* tetragonal Ti3P (space group P4_2/n), (100) face, outermost layer Ti, subsurface P and Ti: r²SCAN surface energy 2.1 J/m²
* Heusler InAu2U, (110) face, outermost layer InAu2U, subsurface InAu2U: r²SCAN surface energy 1.1 J/m²
* alpha-P3N5 (space group C2/c), (100) surface, ending in N over PN: r²SCAN surface energy 0.9 J/m²
* Sr6In2N (space group Fm-3m), (110) surface, ending in 2 Sr over Sr2In2N: r²SCAN surface energy 0.6 J/m²
* orthorhombic CuBiLa2S5 (space group Pnma), (101) face, outermost layer half a layer of S, subsurface S: r²SCAN surface energy 0.7 J/m²
* α-LaB3O6, (10-1) face, outermost layer 2 O, subsurface B: r²SCAN surface energy 0.5 J/m²
* orthorhombic Rb3PO4 (space group Pnma), (010) face, outermost layer Rb, subsurface O: r²SCAN surface energy 0.4 J/m²
* Sr2ZnWO6 (space group I4/m), (101) surface, ending in half a plane of Zn over O: r²SCAN surface energy 1.1 J/m²
* orthorhombic Sn5La2 (space group Cmmm), (171) face, outermost layer Sn5La2, subsurface Sn5La2: r²SCAN surface energy 0.6 J/m²
* monoclinic ScSe2 (space group C2/m), (20-1) face, outermost layer Se, subsurface ScSe: r²SCAN surface energy 0.3 J/m²
* orthorhombic CsSCN (space group Pnma), (001) face, outermost layer S, subsurface Cs: r2SCAN+rVV10 surface energy 0.2 J/m²
* tetragonal CuLaSb2 (space group P4/nmm), (101) face, outermost layer Sb, subsurface CuSb: r2SCAN+rVV10 surface energy 0.9 J/m²